First-principles data

HSE06 (relaxed in HSE06) predicts that the O-site F dopant in a-InGaZnO4 (270 K/ps quench) (at an O site with original Zn–O bonds of 1.87 and 1.98 Å and In–O bonds of 2.08 and 2.22 Å) (remark: a learned potential made the glass; not checked against measurements; one site in one model) has an incorporation energy of ½F2 into the O vacancy (initial charge 0, final charge +1, Fermi energy at the CBM, negative if exothermic) of -4.15 eV and an incorporation energy of ½F2 into the O vacancy (initial charge +2, final charge +1, Fermi energy at the CBM, negative if exothermic) of -4.91 eV.